Calculated properties

* monoclinic HfO2 (P21/c), F on O's site next to a vacancy of O, charge -2, spin 1/2, on the O site with 4 Hf at a mean 2.20 Å and the O site with 3 Hf at a mean 2.08 Å, about C1 symmetry, nucleus: Hf with 7 O at 2.06 to 2.23 Å, 3.95 Å from the atom with the most spin: DD-PBE0 on HSE06 geometries net spin on the atom (in its Voronoi cell) 0.022 electrons
* diamond cubic Si (Fd-3m), interstitial Y, charge +2, spin 1/2, about C3v symmetry, nucleus: Si with 4 Si at 2.31 to 2.35 Å, 4.86 Å from the atom with the most spin: DD-PBE0 on HSE06 geometries net spin on the atom (in its Voronoi cell) 0.002 electrons
* quartz (SiO₂) (P3₂21, No. 154), copper-on-silicon substitution, charge -1, spin 1, about C2 symmetry, nucleus: Si with 4 O at 1.60 to 1.62 Å, 5.91 Å from the atom with the most spin, mean of 2 alike: DD-PBE0 on HSE06 geometries net spin on the atom (in its Voronoi cell) 0.000 electrons
* β-Si3N4 (P63/m), vacancy of N next to a vacancy of Si, charge +1, spin 1, on the N site with 3 Si at a mean 1.73 Å, about C1 symmetry, nucleus: Si with 4 N at 1.71 to 1.74 Å, 3.25 Å from the atom with the most spin, mean of 2 alike: r²SCAN on HSE06 geometries net spin on the atom (in its Voronoi cell) 0.001 electrons
* zinc-blende Si₀.₅Ge₀.₅, iron in an interstitial position, an ordered alloy, charge 0, spin 1, about Td symmetry, nucleus: Fe with 4 Si at 2.41 to 2.42 Å and 6 Ge at 2.80 to 2.81 Å, part of the defect and with the most spin: r²SCAN on HSE06 geometries net spin on the atom (in its Voronoi cell) 2.166 electrons
* 4H-SiC, fluorine-on-carbon substitution neighboring a carbon vacancy, 4H polytype, charge 0, spin 1/2, on the quasi-cubic site of C and the quasi-cubic site of C, about C1 symmetry, nucleus: Si with 4 C at 1.87 to 1.89 Å, 2.9 Å from the atom with the most spin: PBEsol on HSE06 geometries net spin on the atom (in its Voronoi cell) 0.025 electrons
* beta-Ga₂O₃ (C2/m, No. 12), tungsten-on-gallium substitution, charge +2, spin 1/2, on the Ga site with 6 O at a mean 2.00 Å, about Cs symmetry, nucleus: W with 6 O at 1.91 to 2.07 Å, part of the defect and with the most spin: DD-PBE0 on HSE06 geometries net spin on the atom (in its Voronoi cell) 0.761 electrons
* HfSiO₄ (I4₁/amd, No. 141), silicon-on-hafnium antisite, charge +1, spin 1/2, about C1 symmetry, nucleus: Si with 5 O at 1.74 to 1.87 Å and 1 Si at 2.54 Å, part of the defect, 3.05 Å from the atom with the most spin: PBEsol on HSE06 geometries (remark: a lower, rearranged state exists) net spin on the atom (in its Voronoi cell) -0.001 electrons